DFT results

Calculations on a neutral aluminum vacancy defect (v_Al) (5-fold site) in monoclinic Al₄Y₄O₁₁ (No. 6) (vs. pure elements, 38 atoms/cell) with PET-OMat-S (machine-learned potential) yield a defect formation energy of 1.57 eV. Calculations on a neutral tin vacancy defect (v_Sn) in tetragonal SnIr₂U₂ (No. 127) (vs. pure elements, 30 atoms/cell) with rVV10 (remark: doubtful: it includes the strain energy of another functional's geometry) yield a defect formation energy of 2.51 eV. With DFT (PBEsol), we obtain for a neutral O interstitial in Na2ZnO2 (P21/c) (40-atom cell, from the pure elements) a defect formation energy of 0.40 eV. With hybrid DFT (HSE06), we obtain for a neutral Zn vacancy in Hf4AuZnC2 (P-6m2) (32-atom cell, from the pure elements) (remark: doubtful: it includes the strain energy of another functional's geometry) a defect formation energy of 1.92 eV. Calculations on a neutral copper vacancy defect (v_Cu) (site 1 of 2) in rhombohedral Cu₂NiSr (No. 160) (vs. pure elements, 32 atoms/cell) with DFT (PBEsol) yield a defect formation energy of 1.48 eV. With hybrid DFT (HSE06), we obtain for a neutral tellurium vacancy defect (v_Te) (site 2 of 2) in orthorhombic Al₂SrTe₄ (No. 66) (vs. pure elements, 28 atoms/cell) (remark: doubtful: it includes the strain energy of another functional's geometry) a defect formation energy of 2.94 eV. With DFT (r2SCAN), we obtain for a neutral cobalt vacancy defect (v_Co) (next to 8 Co, 1 Nb, 1 Ta and 2 Ti) in orthorhombic Co₉NbTaTi (No. 38) (vs. pure elements, 24 atoms/cell) (remark: doubtful: the cells may differ in a second way, such as a distortion that only some of them made, so their differences needn't come from the stated change) a defect formation energy of 2.05 eV. Calculations on a neutral lanthanum vacancy defect (v_La) in cubic ZnPt₄La (No. 216) (vs. pure elements, 24 atoms/cell) with DFT (r2SCAN) yield a defect formation energy of 3.69 eV. With hybrid DFT (HSE06), we obtain for the neutral potassium self-interstitial (Kᵢ) in monoclinic KGeF₂Cl (No. 11) (vs. pure elements, 40 atoms/cell) (remark: doubtful: it includes the strain energy of another functional's geometry) a defect formation energy of 0.45 eV. Calculations on the neutral palladium self-interstitial (Pdᵢ) in rhombohedral PdTe (No. 160) (Te-rich limit, 30-atom supercell) with DFT (r2SCAN) yield a defect formation energy of 0.94 eV. Calculations on a neutral hydrogen vacancy defect (v_H) in gunningite (H₂ZnSO₅) (vs. pure elements, 36 atoms/cell) with hybrid DFT (HSE06) yield a defect formation energy of 3.44 eV. Calculations on the neutral oxygen self-interstitial (Oᵢ) in tetragonal RbO₈ (No. 123) (O-rich limit, 36-atom supercell) with SOGGA (remark: doubtful: it includes the strain energy of another functional's geometry) yield a defect formation energy of 2.39 eV. Calculations on a neutral niobium-on-platinum antisite defect (Nb_Pt) in cubic PtNb₆Ge (No. 200) (vs. pure elements, 32 atoms/cell) with DFT (r2SCAN) yield a defect formation energy of 1.18 eV. Calculations on a neutral radium vacancy defect (v_Ra) in cubic OsLaRa₂O₆ (No. 225) (vs. pure elements, 30 atoms/cell) with hybrid DFT (HSE06) (remark: not the ground state; doubtful: it includes the strain energy of another functional's geometry) yield a defect formation energy of 6.40 eV. With optPBE-vdW, we obtain for a neutral rhodium-on-titanium antisite defect (Rh_Ti) in tetragonal ZnRh₉Ti₂ (No. 123) (vs. pure elements, 48 atoms/cell) (remark: doubtful: it includes the strain energy of another functional's geometry) a defect formation energy of 2.48 eV. Calculations on a neutral potassium vacancy defect (v_K) in monoclinic K₂Te₅ (No. 12) (K-rich limit, 28-atom supercell) with DFT (r2SCAN) yield a defect formation energy of 2.77 eV. With r²SCAN+SOC, we obtain for a neutral aluminum-on-indium antisite defect (Al_In) in tetragonal AlInMg (No. 129) (vs. pure elements, 54 atoms/cell) (remark: doubtful: it includes the strain energy of another functional's geometry) a defect formation energy of 0.35 eV. With SevenNet-0 (machine-learned potential), we obtain for a neutral lithium vacancy defect (v_Li) (12-fold site) in trigonal PrLi₃Sb₂ (No. 164) (vs. pure elements, 36 atoms/cell) a defect formation energy of 0.93 eV. Calculations on a neutral Fe interstitial in Sr2Fe2OSe2F2 (I4/mmm) (36-atom cell, from the pure elements) with r²SCAN+rVV10 (remark: doubtful: it includes the strain energy of another functional's geometry) yield a defect formation energy of 2.74 eV. With PET-OMat-S (machine-learned potential), we obtain for the neutral platinum self-interstitial (Ptᵢ) in tetragonal Pt₂CaB₂C (No. 139) (vs. pure elements, 30 atoms/cell) a defect formation energy of 2.79 eV. Calculations on a neutral Sc vacancy in C14 Laves phase ScTc2 (P63/mmc) (36-atom cell, Sc-rich) with PET-OMAD-S (machine-learned potential) yield a defect formation energy of 4.60 eV. Calculations on a neutral Cu vacancy (next to 10 Cu and 2 Si) in Cu5Si (P-62m) (36-atom cell, Si-rich) with PET-MAD-S 1.6 (machine-learned potential) yield a defect formation energy of 0.83 eV. Calculations on a neutral In vacancy (site 8 of 8) in In8N7As (Pm) (32-atom cell, from the pure elements) with DFT (r2SCAN) yield a defect formation energy of 1.41 eV. Calculations on a neutral magnesium vacancy defect (v_Mg) (site 5 of 5) in tetragonal Sn₃InMg₁₂ (No. 123) (vs. pure elements, 32 atoms/cell) with PET-OMat-S (machine-learned potential) yield a defect formation energy of 0.58 eV. With DFT (LDA), we obtain for a neutral H interstitial in ScCoP (Pnma) (24-atom cell, from the pure elements) (remark: doubtful: it includes the strain energy of another functional's geometry) a defect formation energy of -0.26 eV. Calculations on a neutral As vacancy in Li3As (P63/mmc) (24-atom cell, As-rich) with rev-vdW-DF2 (remark: doubtful: it includes the strain energy of another functional's geometry) yield a defect formation energy of 3.72 eV. Calculations on a neutral aluminum vacancy defect (v_Al) (next to 5 Ni and 3 Ru) in trigonal Al₃Ni₂Ru (No. 164) (vs. pure elements, 36 atoms/cell) with MS-PBEl (remark: doubtful: it includes the strain energy of another functional's geometry) yield a defect formation energy of 2.84 eV. With DFT (LDA), we obtain for a neutral silicon-on-lithium antisite defect (Si_Li) in tetragonal BaLi₂SiTe₄ (No. 121) (vs. pure elements, 32 atoms/cell) (remark: doubtful: it includes the strain energy of another functional's geometry) a defect formation energy of 3.41 eV. With SCAN+rVV10, we obtain for a neutral tin-on-palladium antisite defect (Sn_Pd) (site 3 of 4) in tetragonal BiSn₂Pd₉ (No. 123) (vs. pure elements, 24 atoms/cell) (remark: doubtful: it includes the strain energy of another functional's geometry) a defect formation energy of 1.65 eV. With hybrid DFT (HSE06), we obtain for a neutral In-on-As antisite in InGa2N2As (P3m1) (24-atom cell, from the pure elements) (remark: doubtful: it includes the strain energy of another functional's geometry) a defect formation energy of 1.78 eV. Calculations on neutral argon at an interstitial site (Arᵢ) in antiperovskite AuRb₃O (No. 221) (vs. pure elements, 40 atoms/cell) with r²SCAN+D3(BJ) yield a defect formation energy of 0.70 eV. Calculations on neutral carbon at an interstitial site (Cᵢ) in orthorhombic AlGaZnSc (No. 47) (vs. pure elements, 32 atoms/cell) with SG4 yield a defect formation energy of 1.08 eV.